DFT results

With r2SCAN+D3(BJ), we obtain for monoclinic tin sesquioxide (C2/m, monoclinic) ((001) plane strained biaxially by -1%) a lattice constant a of 14.43 angstrom, a length of lattice vector b of 3.182 angstrom, a lattice constant c of 7.877 angstrom, a ρ of 6.115 g cm⁻³, a mean NN distance of 2.068 angstrom and a minimum first-shell coordination distance d_min of O of 2.038 angstrom.
Calculations on tetragonal AlCa₃N₃ (P4/mmm, tetragonal) with SG4 yield an electronic density of states near the Fermi level (within about 0.2 eV) of 0.398 states/eV per atom.
Calculations on orthorhombic SSeSi (Cmmm, orthorhombic) (under an applied pressure of 2 GPa) with PET-MAD-S 1.6+D3(BJ) (machine-learned potential) yield an isotropic average of the lattice thermal conductivity tensor at 300 K of 10.69 W m-1 K-1 and a κ_l,avg (300 K, no isotope scattering) of 11.31 W m-1 K-1.
With WC, we obtain for trigonal Ag₂SrTe₂ (P3̄m1, trigonal) a formation energy per atom of -0.71 eV atom⁻¹.
Calculations on triclinic Ag₄O₃S₃ (P1, triclinic) ((100) plane strained biaxially by -2%) with evGW0@r2SCAN (remark: doubtful) yield a theoretical band gap E_g of 0.64 eV.
With PET-OMat-S (machine-learned potential), we obtain for CSi3 (P-6m2) (+2.25% biaxial strain in the (0001) plane, other dimensions held) a lowest zone-centre optic mode frequency (negative when imaginary) of 74.76 1/cm.
Calculations on rhombohedral strontium selenide (R3m, rhombohedral) with AM05 yield a theoretical band gap E_g of 2.50 eV. In experiments on SrSe (NaCl type, Fm-3m), the band gap is 3.81 eV (single crystal, 2 K, indirect, X conduction band to Gamma valence band).
Calculations on rhombohedral Br₂CsIn (R3̄m, rhombohedral) ((0001) plane strained biaxially by +1.5%) with B1WC yield a theoretical smallest valence-to-conduction band gap at the same k-point of 3.736 eV, a ΔE vs. the undeformed cell of 0.541 meV atom⁻¹ and an average in-plane stress (σ_xx + σ_yy)/2 (tensile > 0) of 0.199 GPa.